Simulation summary

1. amorphous In-Ga-Zn oxide (In:Ga:Zn = 1:2:1), Ga atom (bonded to 4 O; 3.96 Å from the defect) at an O vacancy (charge +2; the missing O was bonded to 2 Ga and 1 Zn; nearest metals Ga at 1.9 Å, Zn at 2.3 Å, Ga at 2.6 Å, Zn at 3.2 Å and Zn at 3.2 Å): HSE06 on r2SCAN geometries (remark: such values missed their lab check; a learned potential made the glass) quadrupole coupling C_Q of ⁷¹Ga -20.3 MHz
2. amorphous Ga2O3, Ga atom (bonded to 5 O; 3.59 Å from the defect) at an O vacancy (charge 0; the missing O was bonded to 2 Ga; nearest metals Ga at 1.4 Å, Ga at 1.6 Å, Ga at 2.7 Å, Ga at 3.6 Å and Ga at 3.6 Å): LAK on r2SCAN geometries (remark: such values missed their lab check; a learned potential made the glass; the sign means little, as η is near 1) quadrupole coupling C_Q of ⁷¹Ga -16.2 MHz